{"formula": "AlAs", "sg": "F-43m", "case": "recoiling As atom, bonded to 4 Al, 144-atom cell at 0 K, kicked along [0.75 0.4 1], 54° from pointing at a bonded neighbour, on a line that passes 1.4 Å from the As atom 3.8 Å ahead", "xc": "r²SCAN molecular dynamics", "remark": "not checked against measurements; from the kinematics of one head-on collision with a free atom", "minimum H ion energy to give the threshold recoil (for any lasting damage) [eV]": 313, "minimum He ion energy to give the threshold recoil (for any lasting damage) [eV]": 85.2, "minimum B ion energy to give the threshold recoil (for any lasting damage) [eV]": 37.2, "minimum F ion energy to give the threshold recoil (for any lasting damage) [eV]": 25.4, "minimum Ar ion energy to give the threshold recoil (for any lasting damage) [eV]": 18.1, "minimum As ion energy to give the threshold recoil (for any lasting damage) [eV]": 16.4}
{"formula": "monoclinic HfO2", "sg": "P2_1/c", "case": "Nb atom occupying a Hf lattice site (Nb_Hf), charge 0, spin 1/2, about C1 symmetry, nucleus: O with 1 Nb at 2.16 Å and 3 Hf at 2.16 to 2.26 Å, 2.16 Å from the atom with the most spin", "xc": "r²SCAN on HSE06 geometries", "remark": "in a test radical the isotropic part was over 25% off the all-electron value", "isotropic ¹⁷O hyperfine coupling a [MHz]": -1.67, "axial ¹⁷O hyperfine coupling b (A∥ = a + 2b) [MHz]": -3.75}
{"formula": "N2_ad on the CoAl(110) facet terminated by both Al and Co and already bearing Al(CH3) at a surface density of 5.5 nm⁻²", "case": "0.91 nm² surface supercell", "xc": "rev-vdW-DF2", "remark": "this method missed its lab check on clean surfaces", "adsorption energy (negative if bound) [eV]": -0.94, "change in adsorption energy from the clean surface (positive if weaker) [eV]": 0.00}
{"formula": "germanium (100)-(2×1) surface with one OH group and one hydrogen atom per dimer and the groups lined up on one side of the row", "case": "band of the Hf-O stretch of O bonded to Ge and Hf (mixed with the motion of the slab's own bonds; Ge-O stretch of O bonded to Ge and Hf; 2 modes per cell) at the reacting site after the step O-H* + Hf(NEtMe)4 → O-Hf(NEtMe)3* + HNEtMe, 1.3 nm² supercell", "xc": "GGA-PBEsol", "remark": "the product may have lower forms", "mean length of the stretching bonds [Å]": 1.950}